Simulation summary

* zinc-blende aluminum arsenide [F-43m], B_Al defect: r²SCAN Bader charge of the B atom (defect charge 0) 0.27 e
* LiNbO3-type lithium tantalate, B_i defect: r²SCAN Bader charge of the B atom (defect charge +3) 2.41 e, Bader charge of the B atom (defect charge +1) 1.67 e, Bader charge of the B atom (defect charge -1) 0.87 e
* orthorhombic HZO (HfZrO4) [Cmmm], B_O defect, 4j position with 2 Hf + 1 Zr coordination, d_mean = 2.10 Å: r²SCAN Bader charge of the B atom (defect charge +5) 2.41 e, Bader charge of the B atom (defect charge +3) 1.26 e, Bader charge of the B atom (defect charge -3) -1.81 e
* magnesium aluminate spinel, B_O defect: r²SCAN (remark: this charge state isn't settled) Bader charge of the B atom (defect charge +5) 2.41 e, Bader charge of the B atom (defect charge +3) 0.82 e, Bader charge of the B atom (defect charge +2) 0.09 e, Bader charge of the B atom (defect charge 0) -1.59 e, Bader charge of the B atom (defect charge -1) -2.24 e, Bader charge of the B atom (defect charge -2) -2.87 e